Task: estimate the HSE06 on r²SCAN geometries result for an In atom (bonded to 4 O at 2.05 to 2.10 Å) in amorphous In-Ga-Zn oxide (In:Ga:Zn = 4:1:1) (defect-free, quenched sample 3) (remark: such values missed their lab check, which had only other elements; a learned potential made the glass).
Answer: ¹¹⁵In quadrupolar coupling constant C_Q 69 MHz

Task: estimate the r²SCAN+rVV10 result for the reaction Al* + 3 F* + 2 H(Me2amd)(g) → Al vacancy + AlF(Me2amd)2(g) + 2 HF(g) (Me2amd = N,N'-dimethylacetamidinate) at a top Al atom (originally bonded to 5 F) on amorphous AlF3 (1.39 nm² cell) (remark: this method missed its lab check on which materials etch; one site of one small amorphous model).
Answer: overall reaction energy per atom removed 4.59 eV